Computed values

## monoclinic SrGeV₂O₈ (C2/c, No. 15)
r2SCAN results
Fröhlich coupling constant α for electrons: 5.38
electron-polaron binding energy E_b: 364 meV
Fröhlich coupling constant α for holes: 6.35
mean polar LO phonon energy: 63 meV